amorphous Ga-Zn oxide (Ga:Zn = 5:1), O atom (bonded to 3 Ga; to 4 Ga without the defect; 2.30 Å from the defect) at an O vacancy holding one H (charge -1; as H on metal; the missing O was bonded to 2 Ga and 2 Zn; nearest metals Zn at 1.6 Å, Ga at 1.8 Å, Ga at 2.1 Å, Zn at 2.2 Å and Ga at 3.2 Å) | LAK on r2SCAN geometries (remark: such values missed their lab check; a learned potential made the glass; metals trap two of the electrons) | oxygen-17 quadrupolar coupling C_Q: 4.08 MHz